DFT results

r²SCAN+rVV10 predicts that K3SbTe4 [I-43m] has an electron density of states mass of 0.42 m_e, an effective density of conduction states at 300 K of 6.7e+18 per cm³, a distance to the next conduction band of 2.30 eV, a hole mass of 1.2 m_e, a hole density of states mass of 2.4 m_e and an effective density of valence states at 300 K of 9.3e+19 per cm³.
r2SCAN predicts that AuOCl [R-3] has an electron density of states mass of 1.9 m_e, an effective density of conduction states at 300 K of 6.6e+19 per cm³, a distance to the next conduction band of 0.45 eV, a hole mass of 8.3 m_e, a hole density of states mass of 16 m_e and an effective density of valence states at 300 K of 1.7e+21 per cm³.
r²SCAN+U gives CoNiZnF6 [P-31c] an electron density of states mass of 2.9 m_e, an effective density of conduction states at 300 K of 1.3e+20 per cm³, a distance to the next conduction band of its spin of 0.00 eV, a distance to the conduction bottom of the other spin of 0.01 eV, a hole mass of 18 m_e and a hole density of states mass of 14 m_e.
r2SCAN predicts that ErVO4 (erbium vanadate) [I4_1/amd] has an electron density of states mass of 1.2 m_e, an effective density of conduction states at 300 K of 3.3e+19 per cm³, a distance to the next conduction band of 0.57 eV, a hole mass of 4.1 m_e, a hole density of states mass of 6.0 m_e and an effective density of valence states at 300 K of 3.7e+20 per cm³.
r²SCAN+U predicts that CoCuF5 [C2/c] has an electron density of states mass of 19 m_e, an effective density of conduction states at 300 K of 2.1e+21 per cm³, a distance to the next conduction band of its spin of 0.00 eV, a hole mass of 8.1 m_e, a hole density of states mass of 11 m_e and an effective density of valence states at 300 K of 8.6e+20 per cm³.
r²SCAN+U gives TiWO4 [P2/m] an electron density of states mass of 3.3 m_e, an effective density of conduction states at 300 K of 1.5e+20 per cm³, a distance to the next conduction band of its spin of 0.00 eV, a hole mass of 1.9 m_e, a hole density of states mass of 1.7 m_e and an effective density of valence states at 300 K of 5.8e+19 per cm³.
r²SCAN+U gives WNbO4 [Cmmm] an electron density of states mass of 2.0 m_e, an effective density of conduction states at 300 K of 6.9e+19 per cm³, a distance to the next conduction band of its spin of 0.73 eV, a hole mass of 1.5 m_e, a hole density of states mass of 2.6 m_e and an effective density of valence states at 300 K of 1.1e+20 per cm³.
r2SCAN predicts that V2ZrRaO8 [P-3m1] has an electron density of states mass of 2.2 m_e, an effective density of conduction states at 300 K of 8.4e+19 per cm³, a distance to the next conduction band of 0.00 eV, a hole mass of 2.3 m_e, a hole density of states mass of 4.0 m_e and an effective density of valence states at 300 K of 2e+20 per cm³.
r²SCAN+rVV10 predicts that SnHg3O2F6 [P-3m1] has an electron density of states mass of 0.63 m_e, an effective density of conduction states at 300 K of 1.3e+19 per cm³, a distance to the next conduction band of 4.02 eV, a hole mass of 4.0 m_e, a hole density of states mass of 4.4 m_e and an effective density of valence states at 300 K of 2.3e+20 per cm³.
r²SCAN+rVV10 gives Ga2ZnTe2Se2 [C2] an electron density of states mass of 0.22 m_e, an effective density of conduction states at 300 K of 2.6e+18 per cm³, a distance to the next conduction band of 0.87 eV, a hole mass of 0.35 m_e, a hole density of states mass of 0.84 m_e and an effective density of valence states at 300 K of 1.9e+19 per cm³.
r2SCAN predicts that Tl6MoO12 [R-3] has an electron density of states mass of 0.19 m_e, an effective density of conduction states at 300 K of 2e+18 per cm³, a distance to the next conduction band of 1.99 eV, a hole mass of 6.4 m_e, a hole density of states mass of 12 m_e and an effective density of valence states at 300 K of 1.1e+21 per cm³.
r2SCAN gives TlIrP2O8 [C2/m] an electron density of states mass of 5.5 m_e, an effective density of conduction states at 300 K of 3.2e+20 per cm³, a distance to the next conduction band of its spin of 0.21 eV, a hole mass of 3.3 m_e, a hole density of states mass of 6.2 m_e and an effective density of valence states at 300 K of 3.9e+20 per cm³.
r²SCAN+rVV10 gives UMgK2S4 [P2/m] an electron density of states mass of 2.8 m_e, an effective density of conduction states at 300 K of 1.2e+20 per cm³, a distance to the next conduction band of its spin of 0.16 eV, a distance to the conduction bottom of the other spin of 0.85 eV, a hole mass of 1.7 m_e and a hole density of states mass of 3.1 m_e.
r2SCAN predicts that La4BaSi3O13 [P6_3] has an electron density of states mass of 24 m_e, an effective density of conduction states at 300 K of 3e+21 per cm³, a distance to the next conduction band of 0.00 eV, a hole mass of 2.9 m_e, a hole density of states mass of 4.0 m_e and an effective density of valence states at 300 K of 2e+20 per cm³.
r2SCAN gives CrCu2Rb2S4 [P4_2/mcm] an electron density of states mass of 0.62 m_e, an effective density of conduction states at 300 K of 1.2e+19 per cm³, a distance to the next conduction band of its spin of 0.40 eV, a distance to the conduction bottom of the other spin of 0.81 eV, a hole mass of 1.2 m_e and a hole density of states mass of 0.89 m_e.
r²SCAN+rVV10 predicts that InNa3Sb2 [P2_1/c] has an electron density of states mass of 0.80 m_e, an effective density of conduction states at 300 K of 1.8e+19 per cm³, a distance to the next conduction band of 0.00 eV, a hole mass of 0.44 m_e, a hole density of states mass of 0.69 m_e and an effective density of valence states at 300 K of 1.4e+19 per cm³.
r2SCAN gives NaGaTe2O6 [Pbca] an electron density of states mass of 0.62 m_e, an effective density of conduction states at 300 K of 1.2e+19 per cm³, a distance to the next conduction band of 0.07 eV, a hole mass of 3.9 m_e, a hole density of states mass of 5.4 m_e and an effective density of valence states at 300 K of 3.2e+20 per cm³.
r²SCAN+rVV10 gives PdKRb2O2 [Pnnm] an electron density of states mass of 18 m_e, an effective density of conduction states at 300 K of 2e+21 per cm³, a distance to the next conduction band of its spin of 0.00 eV, a hole mass of 11 m_e, a hole density of states mass of 11 m_e and an effective density of valence states at 300 K of 9.6e+20 per cm³.
r²SCAN+U+rVV10 gives MnBiBr5 [C2/c] an electron density of states mass of 3.6 m_e, an effective density of conduction states at 300 K of 1.7e+20 per cm³, a distance to the next conduction band of its spin of 0.87 eV, a hole mass of 0.86 m_e, a hole density of states mass of 1.6 m_e and an effective density of valence states at 300 K of 5e+19 per cm³.
r²SCAN+rVV10 predicts that RhY6Br10 [P-1] has an electron density of states mass of 5.2 m_e, an effective density of conduction states at 300 K of 3e+20 per cm³, a distance to the next conduction band of its spin of 0.55 eV, a distance to the conduction bottom of the other spin of 0.60 eV, a hole mass of 1.3 m_e and a hole density of states mass of 1.6 m_e.
r2SCAN gives NpY2Li3Se6 [C2/m] an electron density of states mass of 0.70 m_e, an effective density of conduction states at 300 K of 1.5e+19 per cm³, a distance to the next conduction band of its spin of 0.44 eV, a distance to the conduction bottom of the other spin of 0.20 eV, a hole mass of 1.6 m_e and a hole density of states mass of 2.3 m_e.
r2SCAN predicts that ZrMo2O8 (zirconium(IV) molybdate) [C2/c] has an electron density of states mass of 2.0 m_e, an effective density of conduction states at 300 K of 7.1e+19 per cm³, a distance to the next conduction band of 0.15 eV, a hole mass of 3.5 m_e, a hole density of states mass of 5.8 m_e and an effective density of valence states at 300 K of 3.5e+20 per cm³.
r²SCAN+U+rVV10 gives Fe2NaFrCl8 [C2/m] an electron density of states mass of 20 m_e, an effective density of conduction states at 300 K of 2.2e+21 per cm³, a distance to the next conduction band of its spin of 0.00 eV, a hole mass of 4.3 m_e, a hole density of states mass of 4.7 m_e and an effective density of valence states at 300 K of 2.6e+20 per cm³.
r²SCAN+U+rVV10 predicts that VInPbCl6 [P312] has an electron density of states mass of 5.5 m_e, an effective density of conduction states at 300 K of 3.3e+20 per cm³, a distance to the next conduction band of its spin of 1.20 eV, a distance to the conduction bottom of the other spin of 1.28 eV, a hole mass of 1.8 m_e and a hole density of states mass of 2.9 m_e.
r2SCAN predicts that Pt3Ba2O8 [C2/m] has an electron density of states mass of 6.4 m_e, an effective density of conduction states at 300 K of 4e+20 per cm³, a distance to the next conduction band of 0.29 eV, a hole mass of 2.3 m_e, a hole density of states mass of 2.9 m_e and an effective density of valence states at 300 K of 1.3e+20 per cm³.
r²SCAN+U+rVV10 gives CrLi3Na3Br8 [C2/m] an electron density of states mass of 2.8 m_e, an effective density of conduction states at 300 K of 1.2e+20 per cm³, a distance to the next conduction band of its spin of 3.26 eV, a distance to the conduction bottom of the other spin of 2.21 eV, a hole mass of 3.3 m_e and a hole density of states mass of 2.0 m_e.
r²SCAN+rVV10 gives VHfNaSe4 [Cm] an electron density of states mass of 1.8 m_e, an effective density of conduction states at 300 K of 6.3e+19 per cm³, a distance to the next conduction band of its spin of 0.60 eV, a hole mass of 0.44 m_e, a hole density of states mass of 1.7 m_e and an effective density of valence states at 300 K of 5.6e+19 per cm³.
r²SCAN+U gives Co3GdO6 [C2/m] an electron density of states mass of 3.1 m_e, an effective density of conduction states at 300 K of 1.4e+20 per cm³, a distance to the next conduction band of its spin of 0.11 eV, a distance to the conduction bottom of the other spin of 0.01 eV, a hole mass of 2.9 m_e and a hole density of states mass of 7.2 m_e.
r²SCAN+rVV10 predicts that PuTlSe2 [R-3m] has an electron density of states mass of 17 m_e, an effective density of conduction states at 300 K of 1.7e+21 per cm³, a distance to the next conduction band of its spin of 0.00 eV, a hole mass of 0.66 m_e, a hole density of states mass of 1.1 m_e and an effective density of valence states at 300 K of 3e+19 per cm³.
r²SCAN+rVV10 gives C28H36N2 [P-1] an electron density of states mass of 9.0 m_e, an effective density of conduction states at 300 K of 6.8e+20 per cm³, a distance to the next conduction band of 0.06 eV, a hole mass of 18 m_e, a hole density of states mass of 11 m_e and an effective density of valence states at 300 K of 9.6e+20 per cm³.
r²SCAN+rVV10 predicts that TaCsSBr4 [C2] has an electron density of states mass of 1.9 m_e, an effective density of conduction states at 300 K of 6.5e+19 per cm³, a distance to the next conduction band of 0.68 eV, a hole mass of 2.7 m_e, a hole density of states mass of 7.0 m_e and an effective density of valence states at 300 K of 4.6e+20 per cm³.
r2SCAN predicts that Pu2NaF7 [R-3m] has an electron density of states mass of 48 m_e, an effective density of conduction states at 300 K of 8.3e+21 per cm³, a distance to the next conduction band of its spin of 0.00 eV, a hole mass of 38 m_e, a hole density of states mass of 30 m_e and an effective density of valence states at 300 K of 4.1e+21 per cm³.